Simulation summary

Task: estimate the r²SCAN result for an In atom (with a share of the trapped electrons; neighbours O at 2.14, 2.16, 2.45 and 2.48 Å; nearest metal In at 2.97 Å; 2.95 Å from the defect) at interstitial H (charge -1; as a hydroxyl; nearest metals Zn at 2.5 Å, In at 2.8 Å, Ga at 2.9 Å, In at 2.9 Å and Ga at 3.5 Å) in InGaZnO₄ (amorphous, low density, 4.75 g/cm³) (remark: not checked against measurements; a learned potential made the glass; it may ionize in a larger cell; metals trap two of the electrons, and in HSE06 such forms are almost never as stable as charge +1; includes a lasting rearrangement of the glass; without the cell's charged background, about 0.2 eV higher per unit of positive charge; with the core hole its sign may differ).
Answer: In 1s binding energy shift without final-state effects, relative to the In average in the defect-free film 0.21 eV and In 1s binding energy shift in the initial-state approximation, relative to the same atom without the defect -0.20 eV